Computed values

compound & symmetry & measured & theory & result \\
\hline
Al8Ti8Ta5Nb3O48 & P1 & - & Meep, on r2SCAN with the gap of HSE06 & wire-grid extinction ratio at 193 nm 48.8 dB; wire-grid transmittance at 193 nm 27 % \\
Ba$_2$HfSi$_2$O$_8$ & P4bm, no. 100 & - & r2SCAN meta-GGA & net moment 0.00 μB per atom \\
B3 beryllium selenide & - & density = 4.315 g/cm³ (sphalerite), cohesive energy = 725 kJ/mol, or 3.76 eV per atom (heats of formation) & r2SCAN+rVV10 & density 4.28 g/cm³; energy above competing phases -943 meV/atom; cohesive energy 4.24 eV/atom \\
(NH$_4$)$_6$Zn$_6$RhF$_{21}$ & R$\bar{3}$, no. 148 & - & DD-r2SCANH with spin-orbit coupling & excess of the least direct gap over the band gap by DD-r2SCANH 0.00 eV \\